[HSE06] tetragonal lead chromate in I4_1/a: calculated least direct gap = 2.76 eV [observed: PbCrO4 (P21/c): band gap 2.3 eV]
[r2SCAN0] tetragonal GeO4Si in I-4: calculated least direct gap = 8.17 eV, density = 2.97 g/cm³, energy above competing phases = 46 meV/atom
[HSE06] rhombohedral Al3CaF12NO2 in R-3m: calculated least direct gap = 5.42 eV
[HSE06] tetragonal Ga2GeMn in P4_2/mnm: calculated least direct gap = 0.26 eV
[HSE06] orthorhombic CuHfS3Tl in Cmcm: calculated least direct gap = 1.77 eV
[HSE06] orthorhombic Ge3MnO8 in Immm: calculated least direct gap = 2.50 eV
[HSE06] cubic Ru3Sb3Sn4 in Im-3m: calculated least direct gap = 0.93 eV
[HSE06] orthorhombic CsF3Kr in Cmmm: calculated least direct gap = 2.35 eV